Computed values

At the r²SCAN level, SrIr3Sn2 [No. 191] shows a Sr 4d contribution to N(EF) in states per eV per Sr atom of 0.15, an Ir 5d contribution to N(EF) in states per eV per Ir atom of 0.48, a Sn 5s contribution to N(EF) in states per eV per Sn atom of 0.033 and a Sn 5p contribution to N(EF) in states per eV per Sn atom of 0.26.